First-principles data

With HSE06, we obtain for the complex formed by a substitutional La impurity at the Zr site and an O vacancy in baddeleyite (zirconia) (charge -2, spin 1/2, on the O site with 3 Zr at a mean 2.09 Å, about C1 symmetry, nucleus: Zr with 7 O at 2.11 to 2.26 Å, 3.27 Å from the atom with the most spin) (remark: hardly checked against measurements for such a metal; the orbital term is left out, and may be large; the isotropic part lacks core polarization) an axial ⁹¹Zr hyperfine coupling b (A∥ = a + 2b) of -6.13 MHz.
With DD-PBE0 on HSE06 geometries, we obtain for the complex formed by a substitutional Sr impurity at the Hf site and a substitutional Y impurity at the Hf site in HZO in Pc (polar orthorhombic phase, Hf and Zr in alternate (001) planes, charge 0, spin 1/2, about C1 symmetry, nucleus: Zr with 7 O at 2.08 to 2.30 Å, 2.11 Å from the atom with the most spin) (remark: a lower, rearranged state exists; the isotropic part lacks core polarization) an axial ⁹¹Zr hyperfine coupling b (A∥ = a + 2b) of 0.37 MHz.